the aqueous cleavage of the Ge-Si bond of Ge(OSiH3)(SiH3)2-SiH3 (a cluster model of SiGe under its native oxide) by F⁻ (3 further explicit waters, etchant at 1 mol/L, associative path) was studied in ωB97M-V/SMD//B3LYP-D4 (remark: this method missed its lab check), where its electronic energy of the reactant complex relative to the isolated reactants equals -51.5 kJ mol⁻¹, its electronic energy of INT1 (adduct) relative to the isolated reactants equals -43.5 kJ mol⁻¹, its electronic energy of the second transition state relative to the separated reactants (Ge-O forms and Ge-Si breaks) equals 74.2 kJ/mol, its electronic energy change from the isolated reactants to the second intermediate (bond cleaved, center bearing a new group) equals 69.7 kJ mol⁻¹, its ΔEel of the H-transfer transition state TS3 vs. separated reactants equals 87.7 kJ mol⁻¹ and its electronic energy of the post-reactive complex measured from the reactants at infinite separation equals -51.4 kJ mol⁻¹.

Within ωB97M-V without VV10//ωB97X-D3(BJ), gaseous Ta(O)H(OiPr)2 (name: hydridodiisopropoxooxotantalum) (remark: not checked against measurements) is found to have an orientationally averaged static electronic polarizability of 18.7 Å^3.

Within HSE06-D3(BJ)//r2SCAN+rVV10, the reaction Sn(acnac)* + Hacnac(g) → Sn(acnac)2* + H* (on O) (acnac = 4-iminopent-2-en-2-olate) at a top Sn atom (originally bonded to 5 O) on bare rutile SnO2(110) (1.29 nm² cell) (remark: not checked against measurements; a state may be metastable; sensitive to the slab's thickness) is found to have a reaction energy ΔE for taking up the ligand of 0.05 eV.

gaseous TaF2 was studied in r2SCAN-D4//PBE0-D3(BJ) (remark: a ground state's spin is unsure), where its energy of the broken-symmetry doublet relative to the quartet equals 12.3 kJ mol⁻¹.

Within RPBE, an aluminum atom occupying a silicon lattice site in alpha-MoSi2 (remark: not checked against measurements) is found to have a relaxation volume of 2.1 Å^3, a formation energy sensitivity to equibiaxial tensile strain in the (001) plane, ∂E_form/∂ε of 12 meV/% and a ∂E_form/∂ε for [100] uniaxial loading with free lateral relaxation, tensile strain positive of 4 meV/%.

Dicarbonyl(cyclopentadienyl)(ethyl)ruthenium adsorbed on a full inhibitor layer of aniline (bound by aniline → C6H6N* + ½ H2; 1.9 per nm²), less one molecule per cell, on clean (0001) surface of ruthenium (cell footprint 1.57 nm²) was studied in optB88-vdW//r2SCAN+rVV10 (remark: not checked against measurements), where its adsorption energy for molecular (undissociated) adsorption, negative if favourable equals -2.66 eV.

gaseous [Mo(OiPr)4]2 was studied in r2SCAN-D4//PBE0-D3(BJ) (remark: a ground state's spin is unsure), where its energy of the broken-symmetry singlet relative to the quintet equals -45.7 kJ/mol.

Within rev-vdW-DF2 on r2SCAN+rVV10 geometries, single Sn atom on suspended h-BN monolayer with a tetravacancy centred on one N whose 6 edge atoms are substituted by O (remark: the same calculation in r2SCAN+rVV10 missed its lab check) is found to have an adsorption energy at the most stable site, relative to the isolated atom (positive = bound) of 0.51 eV, an energy at the top of the pass-through barrier, relative to the atom far from the sheet of 0.64 eV, a relative energy of the deepest site (zero: adatom on pristine sheet) of 0.01 eV and a transition-state energy for passing through the sheet, relative to an adatom on the pristine sheet of 1.15 eV.

Within HISS, a substitutional fluorine impurity (F_O) in an amorphous oxide of In and Zn in the atomic ratio 5:1 (In–O bond distances of 2.06, 2.13 and 2.24 Å at this oxygen site before the defect is introduced) (remark: a learned potential made the glass; not checked against measurements; one site in one model) is found to have a transition level (-1/+1) below Ec of -1.41 eV.

Within r2SCAN+rVV10//rev-vdW-DF2, the elementary step Ru(OH)* → Ru* + OH* on the Al-terminated RuAl(100) slab (remark: the same calculation in rev-vdW-DF2 missed its lab check) is found to have a forward activation barrier from the adsorbed reactant of 0.23 eV.

Within optB88-vdW//rev-vdW-DF2, SiClOCH(CH2N(CH3)2)(CH3) on Ni/Si-terminated NiSi(111) (remark: the same calculation in rev-vdW-DF2 missed its lab check) is found to have a formation energy (against CH4(g), NH3(g), H2O(g), SiH4(g), HCl(g) and H2(g)) of 0.90 eV.

Within LAK, Nb substituting for Al in amorphous Al2O3 sandwiched between Mo(110) electrodes (2.4 Å from the electrode's outermost atomic layer at interface 1, bonded to 4 O, 8.9×10¹³ cm⁻²) (remark: one site in one model; includes another atom's leaving its site; includes a wider rearrangement of the stack; only its sign was checked against measurements) is found to have an electron barrier shift (positive for an increase in effective work function) of -0.06 eV.